Computed values

Crystal	Symmetry	Case	Method	Remark	Result
ClGeI	Pnma	-	r2SCAN+rVV10	-	density 4.313 g/cm³; mean distance to the nearest neighbour 2.502 Å; lattice constant a 8.563 Å; lattice constant b 4.090 Å; lattice constant c 10.33 Å; mean distance from the Ge site to its 5 nearest neighbours 2.805 Å
PbPtSr	P2₁3	-	DFT (r2SCAN)	-	volume 30 Å³/atom
CdPdPt₄Sb	P4/mmm	-	HSE12s	-	theoretical band gap 0.0 eV
LaCoAuGa2	P4/nmm	-	DFT (r2SCAN)	-	energy of formation -0.5 eV/atom
Nb₂Ru₃Sn₂	R3m	-	hybrid DFT (HSE06)	-	theoretical smallest direct gap 1.445 eV
rhombohedral perovskite CuLaO₃	-	-2% uniaxial strain along [0001]	PBEsol+DMFT	-	largest lasting moment of a d shell in the paramagnet 0.114 μB; largest instantaneous moment of a d shell 0.940 μB; mass enhancement of the quasiparticles 1.320
FeB-type titanium monosilicide	Pnma	+6.75% shear strain between [001] and [010]	HSE12s	-	density of states within about 0.2 eV of the Fermi level 0.216 states/eV per atom
Ge₃Mn₅	I4/mcm	-	SevenNet-l3i5 (machine-learned potential)	-	bulk modulus 58 GPa
Co₃Sn₄	R-3m	on the lattice of Rh3Sn4	DFT (PBEsol)	-	density of states within about 0.2 eV of the Fermi level 0.522 states/eV per atom; spin polarisation near the Fermi level 19.30 %; shear modulus (Hill average) 19.42 GPa; Young's modulus (Hill average) 53.06 GPa; elastic constant C11 91.93 GPa; elastic constant C12 50.71 GPa
Fe₄Hf₃Sn	R-3m	-	rVV10	-	energy of formation -0.3 eV/atom
MoNb₃Ta₂W₆	Immm	-	DFT (r2SCAN)	-	theoretical band gap 0.0 eV
Mg2TiSiN4	Pmc21	-	DFT (LDA)	doubtful: it includes the strain energy of another functional's geometry	energy relative to the Pmn21 order -14.86 meV/atom